DFT results

| crystal | case | theory | remark | result |
|---|---|---|---|---|
| gas-phase reaction WCl5 + SiH(NH2)3 → WHCl4 + SiCl(NH2)3 | second reactant: a molecular model of a hydride on nitride; surface modeled: silicon nitride | ωB97M-V//ωB97X-D3(BJ) | not checked against measurements; another of the model's groups binds in the highest saddle, which may lie too low; strong spin-orbit coupling is left out | activation enthalpy at 298 K (from separated reactants, doublet path) 3.5 kJ/mol |
| gas-phase reaction RuO4 + SiF(OH)(OSiH3)2 → RuO3(OSiF(OSiH3)2)(OH) | second reactant: a molecular model of a silanol beside a fluoride; surface modeled: silica | ωB97M-V//ωB97X-D3(BJ) | not checked against measurements | activation enthalpy at 298 K (from separated reactants, singlet path) 116.0 kJ/mol |
| the gas-phase reaction GeH3(OiPr) → GeH2 + iPrOH | - | PBE0-D3(BJ) | not checked against measurements | activation enthalpy at 298 K (one step) 221.5 kJ/mol; activation entropy at 298 K and 1 bar (one step) -1 J/(mol K) |
| gas-phase oxidative addition of CH₃CH₂I to W(CO)₅ to form W(C₂H₅)I(CO)₅ | - | r2SCAN-D4//ωB97X-D3(BJ) | the same calculation in ωB97M-V missed its lab check on activation energies; backside and radical paths weren't searched | activation enthalpy at 298 K (from separated reactants, singlet path) 36.9 kJ/mol |
| gas-phase proton-transfer reaction SiHCl₃ + (CH₃)₂NNH₂ → SiHCl₂NHN(CH₃)₂ + HCl | - | r2SCAN-D4//ωB97X-D3(BJ) | the same calculation in ωB97M-V missed its lab check on activation energies | activation enthalpy at 298 K (from separated reactants, singlet path) 40.1 kJ/mol |
| gas-phase reaction RuO4 + Si(NH2)(OSiH3)3 → RuO3(NHSi(OSiH3)3)(OH) | second reactant: a molecular model of an amino group on oxide; surface modeled: silicon oxynitride | r2SCAN-D4//ωB97X-D3(BJ) | not checked against measurements; spin-contaminated; part of the path wasn't followed, so the barrier may be higher | activation enthalpy at 298 K (from separated reactants, singlet path) 102.6 kJ/mol |
| gas-phase silylation NiCp2 + SiH4 → Ni(SiH3)Cp + CpH | - | PBE0-D3(BJ)//ωB97X-D3(BJ) | not checked against measurements | activation enthalpy at 298 K (from separated reactants, triplet path) 142.1 kJ/mol |
| gas-phase reaction SiH2Cl2 → SiCl2 + H2 | - | ωB97M-V//PBE0-D3(BJ) | this method missed its lab check | activation enthalpy at 298 K (one step) 306.7 kJ/mol; Gibbs energy of activation at 298 K and 1 bar (one step) 305 kJ/mol; Gibbs energy of activation at 500 K and 1 bar (one step) 303 kJ/mol; Gibbs energy of activation at 700 K and 1 bar (one step) 302 kJ/mol |
| gas-phase reaction Pt(acac)2 → Pt(acac)(CH3) + CH3C(O)CHCO | acac: acetylacetonate | r2SCAN+rVV10//PBE0-D3(BJ) | the same calculation in ωB97M-V missed its lab check on main-group barriers; the saddle lies below the separated products; a bond opens before this saddle, over an unknown barrier | activation enthalpy at 298 K (one step) 171.5 kJ/mol |
| the gas-phase reaction Te(OiPr)2 + H2O → Te(OH)(OiPr) + iPrOH | - | ωB97M-V//PBE0-D3(BJ) | not checked against measurements; the barrier from the reactants' complex may be much higher | activation enthalpy at 298 K (one step, from separated reactants) 59.2 kJ/mol; Gibbs energy of activation at 298 K and 1 bar (one step, from separated reactants) 106 kJ/mol; Gibbs energy of activation at 500 K and 1 bar (one step, from separated reactants) 138 kJ/mol; Gibbs energy of activation at 700 K and 1 bar (one step, from separated reactants) 170 kJ/mol |
| the gas-phase reaction CuEt → CuH + C2H4 | - | ωB97M-V//PBE0-D3(BJ) | not checked against measurements | activation enthalpy at 298 K (one step) 169.2 kJ/mol; Gibbs energy of activation at 298 K and 1 bar (one step) 172 kJ/mol; Gibbs energy of activation at 500 K and 1 bar (one step) 175 kJ/mol; Gibbs energy of activation at 700 K and 1 bar (one step) 177 kJ/mol |
| gas-phase oxidative addition of SiH₂Cl₂ to CuCl to form Cu(SiH₂Cl)Cl₂ | - | ωB97M-V//ωB97X-D3(BJ) | this method missed its lab check on activation energies | activation enthalpy at 298 K (from separated reactants, triplet path) 252.4 kJ/mol |
| the gas-phase reaction Al(CH3CH(CH3)O)(CH3)2 + cyclo[CH2SiH2CH2SiH2] → Al(CH2SiH2CH2SiH2CH3)(CH3CH(CH3)O)(CH3) | second reactant: a molecular model of a carbosilane ring of two Si; surface modeled: a low-k organosilicate | PBE0-D3(BJ)//ωB97X-D3(BJ) | not checked against measurements; another of the model's groups binds in the highest saddle, which may lie too low | activation enthalpy at 298 K (from separated reactants, singlet path) 78.6 kJ/mol |
| gas-phase reaction CH3CH2SH + Si(OH)3(Si(OH)3) → SiH(OH)3 + Si(OH)3(SCH2CH3) | second reactant: a molecular model of an oxygen vacancy, which is an Si-Si bond; surface modeled: silica | r2SCAN-D4//ωB97X-D3(BJ) | not checked against measurements | activation enthalpy at 298 K (from separated reactants, singlet path) 156.2 kJ/mol |
| the gas-phase reaction Al(CH3CH(CH2)CH3)2(N(CH3)2) → Al(CH3CH(CH2)CH2)(CH3CH(CH2)CH3) + HN(CH3)2 | - | optB88-vdW//PBE0-D3(BJ) | the same calculation in ωB97M-V missed its lab check on main-group barriers; the saddle lies below the separated products | activation enthalpy at 298 K (one step) 153.7 kJ/mol |
| gas-phase reaction Ru(chd)(CO)2 + Si(OH)2(OSiH3)2 → RuH(OSi(OH)(OSiH3)2)(chd)(CO)2 | second reactant: a molecular model of a geminal silanol; surface modeled: silica; chd: 1,3-cyclohexadiene | r2SCAN-D4//ωB97X-D3(BJ) | not checked against measurements | activation enthalpy at 298 K (from separated reactants, singlet path) 56.5 kJ/mol |